Simulation summary

At the RPBE//rev-vdW-DF2 level, the reaction MoF6* → MoF5* + F* on Mo/N-terminated β-Mo2N(001) (remark: the barrier may be too low, as DFT didn't follow the whole path) shows an activation barrier from the adsorbed reactant of 0.43 eV and an energy of the transition state relative to the gas-phase reactant of -2.15 eV.

At the rev-vdW-DF2 on r2SCAN+rVV10 geometries level, one CO molecule in glassy SiO2 (diffusion bottleneck of a single cell, in an Si9O9 ring, centered 2.56 Å from the closest atom of the guest-free glass, closest contact d(C–O) = 2.74 Å) (remark: not checked against measurements; a learned potential made the glass) shows a barrier to permeation (highest point of the easiest path through the glass, relative to the free gas) of 0.09 eV and a barrier to diffusion (highest point of the easiest path through the glass, relative to the lowest site) of 0.36 eV.